Task: estimate the transition-state theory on PBEsol result for an isolated Co adatom at the A step of stepped Pt(111) (square microfacet) (remark: the same calculation in r2SCAN+rVV10 missed its lab check on barriers).
Answer: per-path rate constant for adatom hopping on the terrace at 25 °C 4.5e+08 s⁻¹, per-path rate constant for adatom hopping on the terrace at 100 °C 2.7e+09 s⁻¹, per-path rate constant for adatom hopping on the terrace at 250 °C 2e+10 s⁻¹ and per-path rate constant for adatom hopping on the terrace at 400 °C 6.2e+10 s⁻¹